compound & case & method & remark & mean initial-state ΔE_B(O 1s) relative to the same atoms with no defect [eV] \\
\hline
amorphous indium gallium oxide with an atomic In:Ga ratio of 1:2 & 12 O atoms (those within 4 Å of the defect) at an O vacancy holding one H (charge -1; as H on metal; the missing O was bonded to 1 In and 2 Ga; nearest metals Ga at 1.8 Å, In at 2.1 Å, Ga at 2.4 Å, In at 3.0 Å and Ga at 3.6 Å) & DFT (r2SCAN) & not checked against measurements; a learned potential made the glass; it may ionize in a larger cell; metals trap two of the electrons, and in HSE06 such forms are almost never as stable as charge +1; without the cell's charged background, about 0.2 eV higher per unit of positive charge & -0.11 \\
amorphous indium zinc oxide with an atomic In:Zn ratio of 1:5 & 13 non-hydroxyl O atoms (those within 4 Å of the defect) at interstitial H (charge +1; as a hydroxyl; nearest metals Zn at 2.2 Å, Zn at 2.3 Å, Zn at 2.4 Å, Zn at 2.5 Å and Zn at 2.6 Å) & DFT (r2SCAN) & not checked against measurements; a learned potential made the glass; without the cell's charged background, about 0.2 eV higher per unit of positive charge & 0.04 \\
Ga2O3 (amorphous) & 14 O atoms (those within 4 Å of the defect) at interstitial H (charge -1; as H on metal; nearest metals Ga at 1.6 Å, Ga at 2.5 Å, Ga at 3.0 Å, Ga at 3.2 Å and Ga at 3.3 Å) & DFT (r2SCAN) & not checked against measurements; a learned potential made the glass; usually not the lowest form at this charge; includes a lasting rearrangement of the glass; without the cell's charged background, about 0.2 eV higher per unit of positive charge & -0.11 \\
amorphous indium zinc oxide with an atomic In:Zn ratio of 1:3 & 16 O atoms (those within 4 Å of the defect) at an O vacancy with one H 2.2 Å away (charge -1; as H on metal; the missing O was bonded to 1 In and 3 Zn; the metals nearest to the vacant site are Zn at 1.6 Å, In at 1.9 Å, Zn at 2.1 Å, Zn at 2.2 Å and Zn at 3.2 Å) & DFT (r2SCAN) & not checked against measurements; a learned potential made the glass; the structure isn't a minimum in HSE06; it may ionize in a larger cell; metals trap two of the electrons, and in HSE06 such forms are almost never as stable as charge +1; without the cell's charged background, about 0.2 eV higher per unit of positive charge & -0.09 \\
amorphous Ga-Zn oxide (Ga:Zn = 2:1) & 13 O atoms (those within 4 Å of the defect) at an O vacancy (charge +2; the missing O was bonded to 2 Ga and 2 Zn; nearest metals Ga at 2.2 Å, Zn at 2.4 Å, Ga at 2.4 Å, Zn at 2.7 Å and Zn at 2.8 Å) & DFT (r2SCAN) & not checked against measurements; a learned potential made the glass; without the cell's charged background, about 0.2 eV higher per unit of positive charge & 0.26 \\
a-In–Ga–Zn–O with cation ratio In:Ga:Zn = 1:3:2 & 11 O atoms (those within 4 Å of the defect) at an O vacancy (charge +2; the missing O was bonded to 2 Ga and 1 Zn; nearest metals Ga at 2.0 Å, Zn at 2.2 Å, Ga at 2.2 Å, Ga at 2.9 Å and Ga at 2.9 Å) & DFT (r2SCAN) & not checked against measurements; a learned potential made the glass; without the cell's charged background, about 0.2 eV higher per unit of positive charge & 0.47 \\
amorphous In-Ga-Zn oxide (In:Ga:Zn = 1:4:1) & 13 non-hydroxyl O atoms (those within 4 Å of the defect) at interstitial H (charge -1; as a hydroxyl; nearest metals Ga at 2.5 Å, Zn at 2.5 Å, Ga at 2.5 Å, Ga at 2.5 Å and Ga at 2.7 Å) & DFT (r2SCAN) & not checked against measurements; a learned potential made the glass; metals trap two of the electrons, and in HSE06 such forms are almost never as stable as charge +1; includes a lasting rearrangement of the glass; without the cell's charged background, about 0.2 eV higher per unit of positive charge & -0.07 \\
amorphous indium gallium oxide with an atomic In:Ga ratio of 3:1 & 12 O atoms (those within 4 Å of the defect) at an O vacancy (charge 0; the missing O was bonded to 2 In and 1 Ga; nearest metals In at 1.6 Å, Ga at 1.6 Å, In at 2.3 Å, In at 3.2 Å and Ga at 3.5 Å) & DFT (r2SCAN) & not checked against measurements; a learned potential made the glass & 0.04 \\
a-In–Ga–Zn–O with cation ratio In:Ga:Zn = 3:1:1 & 11 O atoms (those within 4 Å of the defect) at an O vacancy (charge 0; the missing O was bonded to 3 In; nearest metals In at 1.7 Å, In at 1.9 Å, In at 2.0 Å, In at 3.6 Å and Zn at 3.7 Å) & DFT (r2SCAN) & not checked against measurements; a learned potential made the glass & 0.07 \\
a-In–Ga–Zn–O with cation ratio In:Ga:Zn = 1:1:2 & 10 O atoms (those within 4 Å of the defect) at an O vacancy (charge +2; the missing O was bonded to 1 In, 1 Ga and 1 Zn; nearest metals In at 2.2 Å, Ga at 2.3 Å, Zn at 2.4 Å, Zn at 3.2 Å and Zn at 3.3 Å) & DFT (r2SCAN) & not checked against measurements; a learned potential made the glass; without the cell's charged background, about 0.2 eV higher per unit of positive charge & 0.32 \\
amorphous indium zinc oxide with an atomic In:Zn ratio of 1:2 & 10 O atoms (those within 4 Å of the defect) at interstitial H (charge -1; as H on metal; nearest metals Zn at 1.6 Å, In at 1.8 Å, Zn at 2.3 Å, Zn at 3.3 Å and In at 3.4 Å) & DFT (r2SCAN) & not checked against measurements; a learned potential made the glass; usually not the lowest form at this charge; without the cell's charged background, about 0.2 eV higher per unit of positive charge & -0.11 \\
a-In–Ga–Zn–O with cation ratio In:Ga:Zn = 2:3:1 & 16 O atoms (those within 4 Å of the defect) at an O vacancy holding two H (charge 0; as two H on metals; the missing O was bonded to 1 In and 2 Ga; nearest metals In at 1.9 Å, Ga at 2.0 Å, Ga at 2.5 Å, Ga at 3.2 Å and Ga at 3.6 Å) & DFT (r2SCAN) & not checked against measurements; a learned potential made the glass; includes a lasting rearrangement of the glass & 0.02 \\
amorphous indium zinc oxide with an atomic In:Zn ratio of 5:1 & 11 non-hydroxyl O atoms (those within 4 Å of the defect) at interstitial H (charge -1; as a hydroxyl; nearest metals Zn at 2.5 Å, Zn at 2.7 Å, In at 2.8 Å, In at 2.8 Å and In at 2.9 Å) & DFT (r2SCAN) & not checked against measurements; a learned potential made the glass; it may ionize in a larger cell; metals trap two of the electrons, and in HSE06 such forms are almost never as stable as charge +1; without the cell's charged background, about 0.2 eV higher per unit of positive charge & 0.03 \\
amorphous indium zinc oxide with an atomic In:Zn ratio of 1:1 & 12 O atoms (those within 4 Å of the defect) at an O vacancy (charge +2; the missing O was bonded to 2 In and 2 Zn; nearest metals In at 2.2 Å, Zn at 2.3 Å, Zn at 2.5 Å, In at 2.7 Å and Zn at 2.9 Å) & DFT (r2SCAN) & not checked against measurements; a learned potential made the glass; includes a lasting rearrangement of the glass; without the cell's charged background, about 0.2 eV higher per unit of positive charge & 0.10 \\
a-In–Ga–Zn–O with cation ratio In:Ga:Zn = 2:1:3 & 11 non-hydroxyl O atoms (those within 4 Å of the defect) at interstitial H (charge -1; as a hydroxyl; nearest metals Zn at 2.4 Å, Ga at 2.4 Å, In at 2.6 Å, In at 2.8 Å and Zn at 3.0 Å) & DFT (r2SCAN) & not checked against measurements; a learned potential made the glass; metals trap two of the electrons, and in HSE06 such forms are almost never as stable as charge +1; without the cell's charged background, about 0.2 eV higher per unit of positive charge & -0.06 \\
a-In–Ga–Zn–O with cation ratio In:Ga:Zn = 2:1:2 & 14 non-hydroxyl O atoms (those within 4 Å of the defect) at interstitial H (charge -1; as a hydroxyl; nearest metals Zn at 2.3 Å, Zn at 2.4 Å, In at 2.4 Å, Zn at 2.5 Å and Ga at 3.3 Å) & DFT (r2SCAN) & not checked against measurements; a learned potential made the glass; it may ionize in a larger cell; metals trap two of the electrons, and in HSE06 such forms are almost never as stable as charge +1; without the cell's charged background, about 0.2 eV higher per unit of positive charge & -0.08 \\